Simulation summary

When Ga₂CuRh₄Mn (P4/mmm, tetragonal) is calculated with PET-OMat-S (machine-learned potential), the shear modulus (Hill average) is 75.75 GPa, the Young's modulus (Hill average) is 200.3 GPa, the elastic constant C11 is 312.3 GPa, the elastic constant C12 is 92.93 GPa, the elastic constant C13 is 157.8 GPa and the elastic constant C33 is 247.7 GPa.